First-principles data

At the hybrid DFT (HSE06) level, a Ta_Ga center in wurtzite GaN (P63mc) shows a PL FWHM (300 K, hole capture, initial charge +1) of 0.57 eV.

At the DFT (r2SCAN) level, an O atom (bonded to 2 In and 2 Ga; to 2 In and 1 Ga without the defect; 2.94 Å from the defect) at an O vacancy holding one H (charge -1; as H on metal; the missing O was bonded to 1 In, 1 Ga and 1 Zn; nearest metals Ga at 1.7 Å, Zn at 1.9 Å, Zn at 2.9 Å, In at 3.2 Å and In at 3.6 Å) in InGaZnO4 (amorphous, low density, 5.24 g/cm³) (remark: such values missed their lab check; a learned potential made the glass; it may ionize in a larger cell; metals trap two of the electrons, and in HSE06 such forms are almost never as stable as charge +1) shows a ¹⁷O quadrupole coupling C_Q (eQV_zz/h) of 2.17 MHz and an electric field gradient asymmetry parameter of 0.85.

According to ωB97M-V//ωB97X-D3(BJ), the gas-phase dissociation Me2SO⁺ → CH3S(O)CH2 + H⁺ (parent molecule: dimethyl sulfoxide) (remark: not checked against measurements) has a dissociation energy D_0 of 9.05 eV.

At the r2SCAN+rVV10 level, ZrO2:Ge (antipolar Pbca, 12.5% of cation sites, adjacent cation planes ⊥ polar-phase b filled sequentially) (σ = 0, Zr28Ge4O64 supercell) (remark: not checked against measurements; the monoclinic phase is strongly distorted) shows an energy referenced to the monoclinic P2_1/c phase of 75.9 meV per formula unit.

At the unimolecular rate theory on r2SCAN-D4//PBE0-D3(BJ) level, gaseous MoH2(EtCp)2 (10 Pa mixed with 100 Pa of N2) (remark: the same calculation in ωB97M-V missed its lab check on main-group rates; the fastest channel needs a change of spin, so may be far slower) shows a log10 of the upper-bound overall first-order rate of one-step unimolecular decomposition in s⁻¹ at 100 °C of 1.9, a log10 of the upper-bound overall first-order rate of one-step unimolecular decomposition in s⁻¹ at 200 °C of 5.2, a log10 of the upper-bound overall first-order rate of one-step unimolecular decomposition in s⁻¹ at 300 °C of 6.6 and a log10 of the upper-bound overall first-order rate of one-step unimolecular decomposition in s⁻¹ at 400 °C of 6.8.

According to rev-vdW-DF2, CH2C(O)CHC(C)O/Co(0001) has a Bader net charge Q_ads of -1.78 e, an adsorbate-induced work function change, one adsorbate per 0.85 nm² of -0.31 eV and a top harmonic vibrational frequency of the adsorbed species of 3021 1/cm.

According to transition-state theory on ωB97M-V//r2SCAN+rVV10 (no better than guessing on published processes), the initial uptake of HfCl4 after the inhibitor (dimethylamino)trimethylsilane (100 Pa; a layer with a one-molecule gap in each cell wherever it stays) on H/Si(100)-(2×1) (1 H per dimer atom) vs a-SiO2 (OH density 4.1 nm⁻²) (P_prec = 10 Pa) (remark: r2SCAN+rVV10 missed its lab check on sticking probabilities; first steps on ideal surfaces, not a film's selectivity; one patch of a glass that a learned potential made; the limits are for a further step that takes 1 s or no time; the slab has a lower form; this approach missed its lab check on selectivity; uptake on SiO2 may be too high) has a lower limit of the log10 uptake rate ratio (H-terminated Si/SiO2) at 150 °C of -19.0, a lower limit of the log10 uptake rate ratio (H-terminated Si/SiO2) at 250 °C of -15.4, an upper bound of log₁₀ of the uptake rate on hydrogen-terminated silicon relative to SiO2 at 150 °C of -12.1 and an upper bound of log₁₀ of the uptake rate on hydrogen-terminated silicon relative to SiO2 at 250 °C of -9.8.

At the scalar-relativistic r2SCAN level, an isolated pair of neutral Na atoms (lowest electronic state found, relative to the separate atoms) (remark: not checked against measurements) shows an interatomic potential at 0.8 Å of 92.29 eV, an interatomic potential at 0.9 Å of 56.39 eV, an interatomic potential at 1 Å of 34.41 eV, an interatomic potential at 1.1 Å of 21.31 eV, an interatomic potential at 1.2 Å of 13.48 eV and an interatomic potential at 1.3 Å of 8.742 eV.